Calculated properties

- the reaction CH3NCH2* + O* → CH3NCH* + OH* on Mo(110): RPBE//rev-vdW-DF2 (remark: a lower path, on which other bonds change too, may exist) transition-state energy relative to the separately adsorbed reactants 1.58 eV
- Si(100) 2×1 with both atoms of every dimer bearing one Br, etch step (*Si)2(*SiBr)SiBr + H(g) → Si-H-Si, with the radical bridging the two atoms whose bond has parted (H• breaking the Si-Si dimer bond), 1.18 nm² cell: r2SCAN+rVV10 (remark: its electronic state is in doubt) ΔE_ZPE for the reaction, from isolated reactants to product 0.17 eV
- a-InGaZnO4 at a low density of 5.24 g/cm³, O atom (bonded to 2 In and 1 Zn; 2.87 Å from the defect) at an O vacancy holding two H (charge +2; as one H on metal and a hydroxyl; the missing O was bonded to 2 Ga and 1 Zn; nearest metals Ga at 1.8 Å, Zn at 2.0 Å, Ga at 2.7 Å, Zn at 3.1 Å and Zn at 3.6 Å): r2SCAN meta-GGA (remark: such values missed their lab check; a learned potential made the glass) electric quadrupole coupling constant C_Q of the O-17 nucleus -3.97 MHz, asymmetry parameter η of the electric field gradient tensor 0.37
- gaseous NbMe⁺, quartet, cation of: methylniobium: ωB97X-D3(BJ) niobium–carbon distance 2.044 Å
- the gas-phase dissociative electron attachment e⁻ + BCl3(PMe3) → BCl2(PMe3) + Cl⁻: B2GP-PLYP-D3(BJ)//ωB97X-D3(BJ) (remark: not checked against measurements) thermochemical threshold Eth(0 K) 1.13 eV
- gas-phase dissociation Al(SiMe3)Cl → Al(SiMe3) + Cl: PBE0-D3(BJ)//ωB97X-D3(BJ) (remark: not checked against measurements) bond dissociation energy at 0 K 4.16 eV
- α-quartz SiO2 [P3221], C on Si's site next to F on O's site, charge 0, spin 1/2, about C1 symmetry: HSE06 hybrid DFT summed spin population Σρ(C) 0.67 electrons, summed spin population Σρ(F) 0.00 electrons, summed spin population Σρ(O) 0.31 electrons, summed spin population Σρ(Si) 0.02 electrons
- SiH2 on the bare tungsten (110) surface, coverage 0.88 per nm², intact: RPBE (remark: the same calculation in r2SCAN+rVV10 missed its lab check; at best metastable, as a reacted form is lower in r2SCAN+rVV10) electronic adsorption energy ΔE_ads, exothermic negative -4.12 eV
- SiCl3CH3* → CH3* + SiCl3* on Si-terminated IrSi(011) (lattice parameters b < a < c): harmonic transition-state theory on rev-vdW-DF2 (remark: this method missed its lab check on barriers; only an estimate, as no saddle converged) log10 kf(200 °C) in s⁻¹ 0.2, log10 kf(300 °C) in s⁻¹ 2.3, log10 kf(400 °C) in s⁻¹ 3.8, log10 kb (s⁻¹ per site, unit coverages) at 300 °C -8.9, log10 of the reaction probability per incident gas molecule at 300 °C -9.9
- H-covered Si(001)-2×1, with one C atom just under the site, reaction SiCl2(g) + H* → SiHCl2* (insertion in a surface bond) at a surface Si atom, 2.36 nm² cell: transition-state theory on rev-vdW-DF2//r2SCAN+rVV10 (remark: not checked against measurements) log10(k/s⁻¹) from the adsorbed state at 800 °C 10.0, log10(k/s⁻¹) from the adsorbed state at 1000 °C 10.3
- bare W(110) versus amorphous SiO2 with 4.1 OH per nm², initial uptake of HfCl4 with no inhibitor, precursor at 10 Pa: transition-state theory on r2SCAN+rVV10 (no better than guessing on published processes) (remark: this method missed its lab check on sticking probabilities; first steps on ideal surfaces, not a film's selectivity; one patch of a glass that a learned potential made; the slab has a lower form; this approach missed its lab check on selectivity; uptake on W(110) may be too high) log10(R_W(110)/R_SiO2) for uptake at 150 °C 0.0, log10(R_W(110)/R_SiO2) for uptake at 250 °C 0.0, log10(R_W(110)/R_SiO2) for uptake at 350 °C 0.0
- hydroxylated m-HfO2(-111) slab with 2.3 singly coordinated and 2.3 bridge-bonded OH groups per nm² of surface, C atom (in C2H5S; bonded to 2 H, C and S) of the adsorbed product of the step OH* + EtSH → SEt* + H2O, coverage 0.76 per nm²: PBEsol ΔSCF on r2SCAN+rVV10 geometries (remark: its lab check passed, but had no case like this; the product may have lower forms) binding energy Eb of the carbon 1s level with respect to the vacuum level of the surface without adsorbates (calibrated to one measured line) 289.71 eV